Nb4GaSnC2 (space group P-6m2); DFT (r2SCAN); bulk modulus 178 GPa
TlLuTe2 (space group R-3m); r²SCAN+rVV10; net moment 0.00 μB/atom